DFT results

When trigonal V<sub>6</sub>C<sub>5</sub> is calculated with r²SCAN, the bulk modulus is 250 GPa.
When BaGdAgTe<sub>3</sub> in Cmcm, no. 63 is calculated with r²SCAN+rVV10 (remark: the magnetic order is undecided), the magnetic moment is 0.00 μB/atom.